DFT results

Crystal	Symmetry	Case	Method	Average volume per atom [Å3/atom]
Mn2FeCoC4	I-4	-3.6% uniaxial strain along [001]	MACE-MPA-0 (machine-learned potential)	9.2